Simulation summary

Compound; Symmetry; System; Theory; Remark; E_f [eV atom⁻¹]; measured
monoclinic WMo3Te2S6; Pm, no. 6; -; rev-vdW-DF2; -; -0.79; -
tetragonal TiTaO4; I4_1md, no. 109; -; DFT (r2SCAN); -; -3.15; -
A15 Cr3Si; -; -; SevenNet-0 (machine-learned potential); -; -0.44; formation enthalpy -138.1 kJ/mol (A15)
Sn2S3Se; -; ultrathin sheet; DFT-PBE; doubtful: it includes the strain energy of another functional's geometry; -0.27; -
trigonal Al6AsP2Sb3; P31m, no. 157; -; DFT-PBE; -; -0.31; -
L12 PtNi3; Pm-3m, no. 221; -; DFT (r2SCAN); doubtful: it includes the strain energy of another functional's geometry; -0.08; -
In4AlGa3Se4Te4; -; ultrathin sheet; WC; doubtful: it includes the strain energy of another functional's geometry; -0.36; -
cubic SrHg; Pm-3m, no. 221; -; PET-OMAD-S (machine-learned potential); -; -0.58; -
tetragonal Al2CoCu; P4/mmm, no. 123; -; DFT-PBE; doubtful: it includes the strain energy of another functional's geometry; -0.41; -
LaScAs2O8; I-4m2; -; DFT (LDA); doubtful: it includes the strain energy of another functional's geometry; -2.49; -
Tl2ScAlF8; I4/mmm; -; DFT-PBEsol; -; -3.14; -
Sr3ZrHfTiO9; Amm2; -; MACE-MPA-0 (machine-learned potential); -; -3.38; -
trigonal CoAgCuIn; P3m1, no. 156; -; DFT-PBEsol; -; 0.19; -
tetragonal Ca2ZrTiO6; I4/m, no. 87; -; MACE-MPA-0 (machine-learned potential); -; -3.30; -
rhombohedral Pb3CdSe2Te2; R3m, no. 160; -; DFT-PBE; doubtful: it includes the strain energy of another functional's geometry; -0.46; -
Ti4MoW3C4N4; P3m1; -; DFT-PBE; -; -0.68; -
monoclinic ZrVAs2Cl2; Pm, no. 6; -; PBE+D3(BJ); -; -0.76; -
Cs4NaLi3Si2O8; P1; -; DFT-PBE; -; -2.13; -
TiPd4Te6Se4; P3m1; -; DFT-PBE; doubtful: it includes the strain energy of another functional's geometry; -0.34; -
tetragonal CuSnO2; P4mm, no. 99; -; PBE+D3(BJ); -; -0.82; -
CSi7; Pm; -; PW91; doubtful: it includes the strain energy of another functional's geometry; 0.15; -
HfTiVN3; Imm2; -; DFT-PBE; -; -1.47; -
TiS2; P-3m1; -; PET-MAD-S 1.6 (machine-learned potential); doubtful: it includes the strain energy of another functional's geometry; -1.51; formation enthalpy -407.1 kJ/mol (298 K)
BeAlCo2; Fm-3m; -; DFT-PBEsol; -; -0.41; -
RuCo2NiSi8; P2/m; -; DFT (r2SCAN); -; -0.37; -
hexagonal Hf3Fe3Pb2Ge; P-6, no. 174; -; DFT-PBEsol; -; -0.12; -
Pd2GeSi; Pmc21; -; DFT-PBEsol; -; -0.55; -
Hf2S2SeTe; P3m1; -; rVV10; -; -1.35; -
olivine-type MgAl2S4; -; -; PBEsol+D3(BJ); doubtful: it includes the strain energy of another functional's geometry; -1.35; -
trigonal La3Ti2AlO9; P-3m1, no. 164; -; SevenNet-0 (machine-learned potential); -; -3.25; -
trigonal PtCuSn2; P-3m1, no. 164; -; DFT-PBE; doubtful: it includes the strain energy of another functional's geometry; -0.21; -
cubic Sn3SiGe4; P-43m, no. 215; -; DFT-PBEsol; -; 0.07; -